Simulation summary

a-Si<sub>3</sub>N<sub>4</sub> with 4.3 F/nm² and 4.3 NH/nm², aniline adsorbed, 1.16 nm² cell | r²SCAN+rVV10 (remark: not checked against measurements; one patch of a glass that a learned potential made; the slab has a lower form) | molecular adsorption energy (negative if bound): -0.92 eV
2H-MoS2 [P63/mmc], Ir on Mo's site | r²SCAN+rVV10 | Bader charge of the Ir atom (defect charge +1): 0.39 e | Bader charge of the Ir atom (defect charge 0): 0.41 e | Bader charge of the Ir atom (defect charge -1): 0.30 e
diamond cubic silicon [#227], tellurium-vacancy complex, charge +1, spin 1/2, about Cs symmetry, nucleus: Si with 3 Si at 2.35 to 2.48 Å, 3.7 Å from the atom with the most spin, mean of 2 alike | PBEsol on HSE06 geometries | net spin on the atom (in its Voronoi cell): 0.032 electrons
the gas-phase reaction InMe2(NHtBu) → InMe2 + NHtBu | a collision-limit estimate on ωB97M-V//PBE0-D3(BJ) (remark: not checked against measurements) | log10 of an upper bound on the high-pressure rate constant in s⁻¹ (200 °C): -12.8 | log10 of an upper bound on the high-pressure rate constant in s⁻¹ (300 °C): -7.0 | log10 of an upper bound on the high-pressure rate constant in s⁻¹ (400 °C): -3.0
single Cu adatom on one pseudomorphic layer of Nb grown on Mo(110) | r²SCAN+rVV10 (remark: this method missed its lab check on metal adatoms; the added element's arrangement is assumed) | adsorption energy from the free atom (negative if bound): -3.812 eV
single Mo adatom on Sb-substituted Co(0001) (Sb in 1/4 of the top layer) | RPBE (remark: the same calculation in r2SCAN+rVV10 missed its lab check on metal adatoms; the added element's arrangement is assumed; one such structure, met by chance) | adsorption energy from the free atom, once it has entered or rearranged the surface: -4.922 eV
gas-phase dissociative electron attachment e⁻ + SnMe(NMe2)2 → Sn(NMe2)2 + CH3⁻ | r²SCAN-D4//ωB97X-D3(BJ) (remark: not checked against measurements) | thermochemical threshold energy at 0 K: 1.05 eV
IGZO (InGaZnO<sub>4</sub>) [#10], gold substitutional on gallium, Ga and Zn ordered in rows, charge +1, spin 1/2, about Cs symmetry, nucleus: Zn with 4 O at 1.95 to 2.00 Å, 2.0 Å from the atom with the most spin, mean of 2 alike | HSE06 hybrid DFT | net spin on the atom (in its Voronoi cell): 0.010 electrons | net s spin on the atom (in its PAW sphere): -0.003 electrons | net p spin on the atom (in its PAW sphere): -0.001 electrons | net d spin on the atom (in its PAW sphere): 0.013 electrons
wurtzite Ga0.75Sc0.25N with Al on 50% of the cation sites, stress-free, one quasi-random Al24Sc12Ga12N48 cell | DFT (PBEsol) (remark: not checked against measurements) | static permittivity perpendicular to c (at fixed strain): 10.06 | static permittivity along c (at fixed strain): 12.99
hafnium oxide (HfO<sub>2</sub>) [#29], hydrogen in an interstitial position adjacent to hydrogen in an interstitial position, charge 0, C1 symmetry, local vibrational mode: the 3rd highest of 4, mainly a rattling of the whole H2 molecule | RPBE at r²SCAN's lattice | harmonic wavenumber: 965 cm-1
rock-salt MgO with 4 Be for Mg in 16 formula units, one quasi-random cell, (001) film at +2% biaxial strain, space group P1, pseudocubic axes a ≤ b, single domain at 0 K and fixed strain | DFT (PBEsol) (remark: not checked against measurements; r2SCAN+rVV10 misses the rise in permittivity seen in real (Be,Mg)O films) | permittivity between fields of ±1 MV/cm (normal to the film): 9.24 | polarization induced by 1 MV/cm (normal to the film): 0.73 μC/cm² | energy density stored at 1 MV/cm (normal to the film): 0.36 J/cm³
4-layer MoSe<sub>2</sub> with AbA CaC AbA BcB stacking, sites lettered from the bottom, anions in capitals | HSE06 on r²SCAN+rVV10 geometries (remark: not checked against measurements) | calculated band gap: 1.55 eV
o-Hf<sub>0.5</sub>Zr<sub>0.5</sub>O<sub>2</sub> (Pca2₁, polar) with 4.69% of O sites vacant and uncompensated, stress-free, one quasi-random Hf16Zr16O61 cell | DFT-LDA (remark: not checked against measurements) | lattice constant a: 5.195 Å | lattice constant b: 4.998 Å | lattice constant c: 4.979 Å
the reaction Ru(MeCp)* + O* → Ru(cyclo[C(CH2)CHCHCHCH])* + OH* on Ru(0001) | optB88-vdW//rev-vdW-DF2 (remark: the same calculation in rev-vdW-DF2 missed its lab check; no saddle was found on the path) | energy of the proposed path's top above the separately adsorbed reactants: 1.53 eV
amorphous indium-gallium oxide (1:5 In:Ga), O atom (bonded to 1 In and 2 Ga; 1.68 Å from the defect) at an O vacancy (charge +2; the missing O was bonded to 1 In and 3 Ga; nearest metals In at 2.0 Å, Ga at 2.2 Å, Ga at 2.4 Å, Ga at 2.8 Å and Ga at 3.3 Å) | r2SCAN meta-GGA (remark: not checked against measurements; a learned potential made the glass; includes a lasting rearrangement of the glass; without the cell's charged background, about 0.2 eV higher per unit of positive charge; with the core hole its sign may differ) | initial-state O 1s binding-energy shift (relative to its element's mean in the defect-free film): 0.42 eV | initial-state O 1s binding-energy shift (relative to the same atom without the defect): 0.46 eV
pentamolybdenum trisilicide (Mo<sub>5</sub>Si<sub>3</sub>) [#140], silicon self-interstitial | r²SCAN + defect scattering theory (remark: not checked against measurements; less reliable, as a host atom has left its site) | residual resistivity in the dilute limit (averaged over directions): 61.9 μΩ cm per at.% | residual resistivity in the dilute limit (along a): 53.9 μΩ cm per at.% | residual resistivity in the dilute limit (along c): 77.8 μΩ cm per at.%
Mn replacing Al at the Σ5 (310) symmetric tilt boundary about [001] in the θ phase CuAl<sub>2</sub>, most stable site, one solute atom per 0.91 nm² | r2SCAN meta-GGA | shortest Mn-Al distance from the solute: 2.65 Å | shortest Mn-Cu distance from the solute: 2.92 Å | Bader charge of the Mn solute: 0.24 e | Hirshfeld magnetic moment of the Mn solute: 3.81 μB | Voronoi volume of the Mn solute: 17.1 Å³
boron nitride (BN) [#216], ruthenium substitutional on boron, charge +1, no free-carrier scattering | HSE06 (partly with r²SCAN force constants) + T-matrix and Boltzmann transport (remark: the same calculation in r2SCAN missed its lab check on dopants that give free carriers; the defect's scattering is probably a little low; from a small supercell, whose images affect the defect strongly) | threshold defect concentration (lowering the lattice thermal conductivity at 300 K by 10%): 3.1e+18 cm⁻³ | threshold defect concentration (lowering the lattice thermal conductivity at 300 K by 50%): 6.1e+19 cm⁻³
(1-102) face of alpha-phase Al<sub>2</sub>O<sub>3</sub>, hydroxylated to 4.1 terminally bound and 4.1 bridge-bonded OH per nm², surface O atom (bonded to Al, and to Si of the adsorbate; accepting an H bond from O; level with the adsorbate-free surface's top heavy atom) beside the adsorbed product of the step O-H* + SiMe3(NMe2) → O-SiMe3* + HNMe2, coverage 0.82 per nm² | r²SCAN on r²SCAN+rVV10 geometries (remark: the product may have lower forms) | Bader charge of O (ground state): -1.61 e | Bader charge of O (with the core hole, counting its charge): -0.92 e
a-SiO<sub>2</sub> (4.1 OH/nm²), reaction toluidine → C7H8N* + H* (by N-H scission, opening one of the surface's Si-O bonds; toluidine = p-toluidine), 1.45 nm² cell | rev-vdW-DF2//r²SCAN+rVV10 (remark: not checked against measurements; one patch of a glass that a learned potential made; the slab has a lower form) | reaction energy (from the separated reactants to the adsorbed products): -0.28 eV
substrate-free TiO<sub>2</sub> film (tetragonal rutile, P42/mnm) with (101) orientation and 10 layers of cations, bare | r²SCAN+rVV10 (remark: not checked against measurements) | mean cation Bader charge in cation layer 1 (counted from the surface, mean of both faces): 2.29 e | mean cation Bader charge in cation layer 2 (counted from the surface, mean of both faces): 2.35 e | mean cation Bader charge in cation layer 3 (counted from the surface, mean of both faces): 2.36 e | mean cation Bader charge in cation layer 4 (counted from the surface, mean of both faces): 2.37 e | mean cation Bader charge in cation layer 5 (counted from the surface, mean of both faces): 2.37 e
clean Si(001)-2×1, with one Ga atom just under the site, reaction BH3(g) → BH2* + H* (dissociative adsorption) at the two atoms of one dimer (bare Si and bare Si), 2.36 nm² cell | r²SCAN+rVV10 | B-Si distance at the transition state (a bond that the reaction forms): 1.97 Å | H-Si distance at the transition state (a bond that the reaction forms): 1.52 Å | B-H distance at the transition state (a bond that the reaction breaks): 2.00 Å | lower bound on the transition state's imaginary frequency: 238 cm-1
the intermediate in the aqueous cleavage of the Si-H bond of SiH(SiH3)2-H (a cluster model of silicon) by HF2⁻, 6 further explicit waters, etchant at 1 mol/L, associative path; at this point: adduct | B3LYP-D4/C-PCM | Si-H distance (bond to the leaving group): 1.497 Å | Si-F distance (new bond): 1.862 Å | angle between the new bond and the bond to the leaving group: 88 degrees
a rearranged form of bare β-Ga2O3(010), after adsorbing 10.2 HCl per nm², 1.37 nm² cell | HSE06//r²SCAN+rVV10 (remark: a rebuilt layer, which a real surface needn't reach) | shift of the vacuum level from the unmodified surface (against the potential deep in the slab): 0.06 eV